## OSSn (P2₁3), +3% uniaxial strain along [110], other dimensions held
B3LYP results
theoretical lowest direct band-gap energy E_dir: 1.057 eV

## AlN (aluminum nitride), free-standing 2D crystal
PBEsol results
ionization potential (IP): 5.4 eV

## AlCr₂SnTi₄ (R-3m)
PBE results
calculated density: 5.835 g/cm³
mean nearest-neighbour distance: 2.670 Å
lattice parameter a: 4.456 Å
length of lattice vector c: 21.90 Å
average nearest-neighbor distance at the 14-coordinate Cr site: 2.913 Å

## FeIrLi₂O₄ (R-3m), at 1.5 GPa
PBE results
remark: doubtful: the run may have ended in a false, metastable or unconverged electronic or spin state
electronic density of states near the Fermi level (within about 0.2 eV): 0.966 states/eV per atom
spin polarization near the Fermi level: 4.55 %
max. atomic spin moment ms: 1.904 Bohr magnetons

## orthorhombic iron selenide (Cmme), +0.75% biaxial strain in the (001) plane
r²SCAN+rVV10 results
max. atomic spin moment ms: 2.913 Bohr magnetons

## Ti2N2O (Cmc21)
PBEsol results
formation enthalpy: -1.9 eV atom⁻¹

## zinc-blende ZnSe, +1% biaxial strain in the (001) plane
PET-OMat-S+D3(BJ) (machine-learned potential) results
strain energy: 1.023 meV atom⁻¹
mean in-plane stress σ∥ (positive = tensile): 0.723 GPa

## Al₃C₅Nb₃ (P6₃/mmc)
r2SCAN results
electronic density of states near the Fermi level (within about 0.4 eV): 0.288 states/eV per atom

## O₈TaV₃ (Cmmm), -0.8% biaxial strain in the (100) plane
PBE results
max. atomic spin moment ms: 1.339 Bohr magnetons

## Al₂C₆Ta₇Ti (P3m1), -1.5% biaxial strain in the (0001) plane
PBEsol results
electronic density of states near the Fermi level (within about 0.4 eV): 0.247 states/eV per atom
strain energy: 9.494 meV atom⁻¹
mean in-plane stress σ∥ (positive = tensile): -8.040 GPa

## Cu₂ScTi (Pmm2)
PBEsol results
magnetization M: 0.1 μB per atom

## NiSi₄V₃ (R3)
PET-OMat-S (machine-learned potential) results
min. optical phonon freq. at Γ (imag. as negative): 153.8 cm^-1

## TiGeSi2N4O2 (P1), +2% uniaxial strain along [010]
LDA results
hole effective mass mh* harmonically averaged over directions: 2.441 m_e

## Ag₂Cu₇InSn₂ (P3m1)
SevenNet-l3i5 (machine-learned potential) results
formation enthalpy: 0.0 eV atom⁻¹

## Ca₃Fe₂O₆ (I4/mmm), on the lattice of Sr3Fe2O6
PBE results
electronic density of states near the Fermi level (within about 0.4 eV): 0.342 states/eV per atom
spin polarization near the Fermi level: -58.99 %
max. atomic spin moment ms: 3.454 Bohr magnetons

## Cu₅In₃O₄ (Cm)
MACE-MPA-0 (machine-learned potential) results
remark: without LO-TO splitting
ω_max(Γ): 626 cm^-1